Computed values

Formula	Symmetry	Functional	Result
VNiRh2	R-3m	r²SCAN+SOC	orbital magnetic moment of nickel with spins along c 0.033 μB; orbital magnetic moment of rhodium with spins along c 0.009 μB; Ni orbital moment for magnetization along the a axis 0.032 μB; Rh orbital moment for magnetization along the a axis 0.009 μB
CrTiS3	R-3, no. 148	r²SCAN+SOC	orbital magnetic moment of chromium with spins along c -0.016 μB; Cr orbital moment for magnetization along the a axis -0.015 μB